monoclinic Li<sub>2</sub>CuPS<sub>4</sub> in Pc, no. 7 | r²SCAN | mean P-site bond distance (CN = 4) 2.057 Å
Ba2P2O7 in C2/m | r²SCAN | mean P-site bond distance (CN = 4) 1.541 Å